DFT (PBEsol) run on orthorhombic Al2La2Sc in Cmmm, No. 65 finished: density = 4.804 g/cm³, mean distance to the nearest neighbour = 2.995 Å, lattice constant a = 4.608 Å, lattice constant b = 15.24 Å, lattice constant c = 3.708 Å, mean distance from the Sc site to its 2 nearest neighbours = 3.072 Å